Simulation summary

rev-vdW-DF2 predicts that ordered Sn0.5Ge0.5S0.5Te0.25Se0.25 (Pm) has a ΔE_mix vs. Pmn21 SnGeSSe and Pmn21 SnGeSTe of 4.466 meV per atom.